Simulation summary

Formula, Space group, Method, Remark, "Piezoelectric polarisation per unit strain, e14 [C/m²]"
NaHg₂O₂I, No. 180, r²SCAN, signs depend on the cell's orientation, -0.08